L21 AlNi2V, Zn atom occupying an Al lattice site (Zn_Al), on 1 of 8 sublattice sites | r2SCAN+SOC | substitutional energy: 0.88 eV
MgP2 (No. 64), Pb atom occupying a P lattice site (Pb_P) (3-fold site), on 1 of 48 sublattice sites | r2SCAN+rVV10 | substitutional energy: 2.21 eV